compound	symmetry	theory	result
Ca2MgPtO6	C2/m, No. 12	r2SCAN meta-GGA	Pt 5d electron count per atom (filled states) 7.1; normalized first moment of the occupied Pt 5d projected density of states about EF -5.29 eV; O 2p electron count per atom (filled states) 5.1; normalized first moment of the occupied O 2p projected density of states about EF -2.59 eV
CdSc2S4	Fd-3m	r2SCAN meta-GGA	Cd 4d electron count per atom (filled states) 10; normalized first moment of the occupied Cd 4d projected density of states about the VBM -7.74 eV; Sc 3d electron count per atom (filled states) 1.6; S 3p electron count per atom (filled states) 4.9; normalized first moment of the occupied S 3p projected density of states about the VBM -2.05 eV
KTlTe	Pnma, No. 62	r2SCAN+rVV10	K 3p electron count per atom (filled states) 6.0; normalized first moment of the occupied K 3p projected density of states about the VBM -13.84 eV; Tl 6s electron count per atom (filled states) 1.8; normalized first moment of the occupied Tl 6s projected density of states about the VBM -4.97 eV; Tl 6p electron count per atom (filled states) 1.3; Te 5s electron count per atom (filled states) 1.8
CaMg2Ga	Cmcm, No. 63	r2SCAN meta-GGA	Ga 4s electron count per atom (filled states) 1.7; normalized first moment of the occupied Ga 4s projected density of states about EF -6.13 eV; Ga 4p electron count per atom (filled states) 3.8; normalized first moment of the occupied Ga 4p projected density of states about EF -1.80 eV
Y3Os8B6	Fmmm	r2SCAN meta-GGA	Y 4d electron count per atom (filled states) 2.0; normalized first moment of the occupied Y 4d projected density of states about EF -2.75 eV; Os 5d electron count per atom (filled states) 6.9; normalized first moment of the occupied Os 5d projected density of states about EF -3.10 eV; B 2p electron count per atom (filled states) 2.5; normalized first moment of the occupied B 2p projected density of states about EF -4.25 eV
V4W2Zn3C3	C2/c, No. 15	r2SCAN meta-GGA	V 3d electron count per atom (filled states) 4.0; normalized first moment of the occupied V 3d projected density of states about EF -2.61 eV; W 5d electron count per atom (filled states) 5.0; normalized first moment of the occupied W 5d projected density of states about EF -3.64 eV; Zn 3d electron count per atom (filled states) 9.9; normalized first moment of the occupied Zn 3d projected density of states about EF -7.21 eV
InGa2AlS6	C2/c	r2SCAN meta-GGA	In 5s electron count per atom (filled states) 0.9; normalized first moment of the occupied In 5s projected density of states about the VBM -6.36 eV; In 5p electron count per atom (filled states) 1.5; Ga 4s electron count per atom (filled states) 0.9; normalized first moment of the occupied Ga 4s projected density of states about the VBM -7.88 eV; Ga 4p electron count per atom (filled states) 1.7
C5H6N10O	P-1, No. 2	r2SCAN+rVV10	N 2p electron count per atom (filled states) 3.5; normalized first moment of the occupied N 2p projected density of states about the VBM -5.15 eV
Li4Fe3Cr3Sn2O16	P1, No. 1	r2SCAN+U	Fe 3d electron count per atom (filled states) 5.6; normalized first moment of the occupied Fe 3d projected density of states about the VBM -6.01 eV; Cr 3d electron count per atom (filled states) 4.0; normalized first moment of the occupied Cr 3d projected density of states about the VBM -2.67 eV; Sn 5s electron count per atom (filled states) 0.6; normalized first moment of the occupied Sn 5s projected density of states about the VBM -6.80 eV
CaAs	P63/mmc, No. 194	r2SCAN+rVV10	As 4s electron count per atom (filled states) 1.8; normalized first moment of the occupied As 4s projected density of states about EF -10.02 eV; As 4p electron count per atom (filled states) 4.4; normalized first moment of the occupied As 4p projected density of states about EF -1.88 eV
Li3Tl3PtO8	R-3m, No. 166	r2SCAN meta-GGA	Tl 6s electron count per atom (filled states) 0.9; normalized first moment of the occupied Tl 6s projected density of states about the VBM -5.48 eV; Tl 6p electron count per atom (filled states) 0.7; normalized first moment of the occupied Tl 6p projected density of states about the VBM -3.59 eV; Pt 5d electron count per atom (filled states) 7.6; normalized first moment of the occupied Pt 5d projected density of states about the VBM -3.46 eV
BaAg6In6	Immm, No. 71	r2SCAN meta-GGA	Ba 5p electron count per atom (filled states) 5.9; normalized first moment of the occupied Ba 5p projected density of states about EF -13.63 eV; Ag 4d electron count per atom (filled states) 9.8; normalized first moment of the occupied Ag 4d projected density of states about EF -5.10 eV; In 5s electron count per atom (filled states) 1.3; normalized first moment of the occupied In 5s projected density of states about EF -5.35 eV
AgB2O4	I-42d, No. 122	r2SCAN meta-GGA	Ag 4d electron count per atom (filled states) 9.4; normalized first moment of the occupied Ag 4d projected density of states about the VBM -3.34 eV; B 2p electron count per atom (filled states) 1.1; normalized first moment of the occupied B 2p projected density of states about the VBM -6.66 eV; O 2p electron count per atom (filled states) 4.9; normalized first moment of the occupied O 2p projected density of states about the VBM -4.30 eV
Nb4NiAs	P4/mcc, No. 124	r2SCAN meta-GGA	As 4p electron count per atom (filled states) 3.5; normalized first moment of the occupied As 4p projected density of states about EF -5.15 eV
YPt2Si2	Fmmm, No. 69	r2SCAN meta-GGA	Y 4d electron count per atom (filled states) 2.1; normalized first moment of the occupied Y 4d projected density of states about EF -3.06 eV; Pt 5d electron count per atom (filled states) 9.0; normalized first moment of the occupied Pt 5d projected density of states about EF -4.49 eV; Si 3p electron count per atom (filled states) 2.9; normalized first moment of the occupied Si 3p projected density of states about EF -4.50 eV
ZnIn14Ga	Cmmm	r2SCAN meta-GGA	Ga 4s electron count per atom (filled states) 1.4; normalized first moment of the occupied Ga 4s projected density of states about EF -4.92 eV; Ga 4p electron count per atom (filled states) 1.7; normalized first moment of the occupied Ga 4p projected density of states about EF -3.57 eV